First-principles data

A neutral vanadium-on-Ir antisite defect in V7Ir (I4/mmm) (32-atom cell) was studied in GAM, where its density of states within about 0.4 eV of the Fermi level equals 1.224 states/eV per atom.
Substitutional Cd on the Al site in Pt2Al (Pnma) (1 in 8) was studied in HSE12, where its density of states within about 0.4 eV of the Fermi level equals 0.264 states/eV per atom.
A neutral vacant Nb site in Ti2NbRh3 (P4/mmm) (24-atom cell) was studied in DFT (r2SCAN), where its density of states within about 0.4 eV of the Fermi level equals 0.836 states/eV per atom.
Within r2SCAN-L, a neutral vacant C site (next to 6 Ti) in Ti7MoC4 (R3m) (24-atom cell) is found to have a density of states within about 0.4 eV of the Fermi level of 0.801 states/eV per atom.
Within GFN1-xTB (tight binding), substitutional Ge on the C site in Si11C (P3m1) (1 in 4) is found to have a density of states within about 0.4 eV of the Fermi level of 0.122 states/eV per atom.
A neutral Mg-on-Au antisite defect (site 1 of 2) in MgNiAu6 (P4/mmm) (32-atom cell) was studied in DFT (PBEsol), where its density of states within about 0.4 eV of the Fermi level equals 0.460 states/eV per atom.
Within revTPSS, CrMn2C (Cmcm) is found to have a density of states within about 0.4 eV of the Fermi level of 0.986 states/eV per atom.
Zn substituting for Al (site 1 of 4) in NiCu3Al2 (P3m1) (25% Zn) was studied in vdW-DF (remark: doubtful: the cells may be in different spin or electronic states, so their differences needn't come from the stated change), where its density of states within about 0.4 eV of the Fermi level equals 0.491 states/eV per atom and its net spin moment of the cell equals 0.149 μB.